Simulation summary

With PBEsol, we obtain for BaNi4O8 (R-3m) a DOS within ~0.4 eV of E_F of 0.660 states/eV per atom, a spin polarisation in the vicinity of the Fermi level of 54.28 % and a largest local magnetic moment (spin contribution) of 0.719 Bohr magnetons.
With PBEsol+DMFT, we obtain for Cr substituting for In (site 1 of 2) in epsilon-InSe (P-6m2) (6.25% Cr) a largest long-lived d-shell local moment in the paramagnetic state of 4.119 Bohr magnetons and a maximum equal-time d-shell moment of 4.240 Bohr magnetons.
Calculations on Au3 Mg1 Pd3 (P63/m) with r2SCAN+SOC yield a DOS within ~0.4 eV of E_F of 0.311 states/eV per atom.
Calculations on Nb2 Ni3 (C2/m) with TM yield a DOS within ~0.4 eV of E_F of 1.014 states/eV per atom.
Calculations on Pt1 Ta1 (P4/mmm) with MACE-MPA-0 (machine-learned potential) yield a G_Hill of 109.6 GPa, an E_VRH of 289.1 GPa, a stiffness matrix element C11 of 416.0 GPa, a stiffness matrix element C12 of 182.4 GPa, a stiffness matrix element C13 of 182.6 GPa and a stiffness matrix element C33 of 482.0 GPa.
Calculations on ZrTiPt2Si2 (R3m) with PBEsol yield a calculated minimum direct band gap of 1.343 eV.
Calculations on the (1 0 0) face of Ge1 Ru2 Ta1 (I4/mmm) (6.2 Å slab) with r2SCAN+SOC yield a DOS within ~0.2 eV of E_F of 0.894 states/eV per atom.
With HSE12s, we obtain for a 2D sheet of Cu2 Mo1 Se4 (I-42m) (layer count 3) an EA of 4.36 eV.